| formula | symmetry | system | method | energy relative to the unstrained cell [meV/atom] | mean in-plane stress, positive in tension [GPa] |
|---|---|---|---|---|---|
| Hf₉W₄S | P6₃/mmc | +2% equibiaxial strain in (0001), other strain components zero | MACE-MPA-0 (machine-learned potential) | 15.59 | 5.980 |
| orthorhombic BaTiO₃ | - | -2.4% (001) biaxial strain | PET-MAD-S 1.6 (machine-learned potential) | 16.39 | -8.834 |